Computed values

hafnium chromium aluminum carbide (HfCrAlC) (P6̄m2, hexagonal), neutral interstitial Al, 32 atoms per supercell | r2SCAN meta-GGA | displacement d_max of the most displaced host atom 0.879 Å